First-principles data

HSE06 gives a neutral gold vacancy defect in NbAu2 [I4/mmm, tetragonal] (27-atom cell) a DOS near EF (about ±0.4 eV) of 0.601 states/eV per atom. HSE06 gives a neutral Zn vacancy in Ba4Au3Zn [Pmm2] (32-atom cell) a DOS near EF (about ±0.4 eV) of 0.663 states/eV per atom. r2SCAN predicts that a neutral krypton interstitial in NaGeP [P3m1, trigonal] (72-atom cell, from the pure elements) has an E_form of 2.8 eV. HISS predicts that La4PdPSeS [P2/m, monoclinic] has a DOS near EF (about ±0.4 eV) of 0.462 states/eV per atom, a GH of 35.94 GPa, a Young's modulus (Voigt–Reuss–Hill average) of 92.88 GPa, a ΔH_mix relative to La4PdPS2 (P2/m) and La4PdPSe2 (P2/m) of -0.495 meV per atom, a polycrystalline Poisson's ratio ν (Hill average) of 0.292 and an aggregate compressional wave velocity VP of 4.489 km/s.